HSEsol run on HfS (space group P63/mmc), on the lattice of TiS finished: computed VBM–CBM gap = 0.00 eV
PBE0 run on YCrF₆ (space group R3̄, No. 148), (0001) plane strained biaxially by -4.5%, remaining dimensions unchanged finished: computed VBM–CBM gap = 6.65 eV
HISS run on CaLaPt₄ (space group Immm, No. 71) finished: computed VBM–CBM gap = 0.00 eV
SCAN run on SrZnPt₂Sn (space group I4̄m2, No. 119) finished: computed VBM–CBM gap = 0.00 eV
DFT (PBEsol) run on Sr₂Bi₂O₇ (space group Imma, No. 74), ε_[001] = -2.4%, uniaxial finished: computed VBM–CBM gap = 0.36 eV
DFT (r2SCAN) run on Al3N2P (space group Imm2) (remark: doubtful: the gap is so narrow that the bands may be crossed or inverted) finished: computed VBM–CBM gap = 0.05 eV
evGW0@r2SCAN run on K₂CdZnF₆ (space group Fm3̄m, No. 225) finished: computed VBM–CBM gap = 7.54 eV
PBE0 run on Cd₃Hg₃SeTe₅ (space group Pmm2, No. 25) finished: computed VBM–CBM gap = 1.14 eV